Calculated properties

Compound & Symmetry & Method & Relative coherence contribution to the lattice thermal conductivity at 300 K (BTE, r2SCAN) [%] & Ratio of largest to smallest principal lattice thermal conductivity at 300 K from the phonon Boltzmann equation at the r²SCAN level & 300 K lattice thermal conductivity (LTC) in the lowest-κ direction from r2SCAN Boltzmann transport calculations [W m-1 K-1] & Average phonon broadening relative to mode frequency at 300 K from the BTE with the r2SCAN functional [%] & Average lattice thermal conductivity at 300 K from the Boltzmann transport equation with r2SCAN [W m-1 K-1] \\
\hline
La$_{6}$MoO$_{12}$ & R-3, No. 148 & Boltzmann equation in r²SCAN & 14.91 & 1.25 & 2.73 & 3.35 & 2.96 \\